First-principles data

compound & space group & system & functional & result \\
\hline
AuLaGe & P-6m2 & zinc-for-germanium substitution, 1 in 12 & r2SCAN & lattice constant a 4.459 Å; lattice constant c 4.195 Å; mean distance from the doped site to its 3 nearest neighbours 2.560 Å; change in volume per atom -0.295 % \\
B6As5Sb & Pm & Ga substituting for B (site 6 of 6), 1 in 24 & r2SCAN & lattice constant a 6.009 Å; lattice constant b 3.465 Å; lattice constant c 8.492 Å; mean distance from the doped site to its 4 nearest neighbours 2.321 Å; change in volume per atom 2.320 % \\
SrAg2SeTe & P3m1 & - & HSE06 & lattice constant a 4.588 Å; lattice constant c 7.487 Å; density 6.203 g/cm³; mean distance to the nearest neighbour 2.875 Å; shortest distance between two atoms 2.788 Å \\
Ga$_2$InSc$_4$N$_7$ & I4mm & oxygen-for-nitrogen substitution (site 5 of 7), 7.14% O & r2SCAN & lattice constant a 3.168 Å; lattice constant c 31.31 Å; mean distance from the doped site to its 6 nearest neighbours 2.318 Å; change in volume per atom 0.488 % \\
Cs2AsTe3 & P21/c & - & r2SCAN & lattice constant a 10.95 Å; lattice constant b 9.593 Å; lattice constant c 11.55 Å \\
TaWSSe3 & P3m1 & - & r²SCAN+rVV10 & lattice constant a 3.344 Å; lattice constant c 25.73 Å \\
Ni$_2$Mo & P6/mmm & iron-for-nickel substitution, 1 in 24 & PBEsol & lattice constant a 4.055 Å; lattice constant c 2.506 Å; mean distance from the doped site to its 11 nearest neighbours 2.555 Å; change in volume per atom 0.368 % \\
In$_3$Zn$_2$ & - & (100) film, about 11 Å thick & PBEsol & lattice constant a 4.143 Å; lattice constant b 7.176 Å; mean distance to the nearest neighbour 2.726 Å; height between the outermost atoms 9.460 Å \\